With r²SCAN, we obtain for lattice diffusion of P in fcc Rh (remark: this method missed its lab check) a migration barrier of the pair of substitutional P and a vacancy on Rh sites of 0.74 eV and a migration barrier of the P interstitial or interstitialcy of 2.13 eV.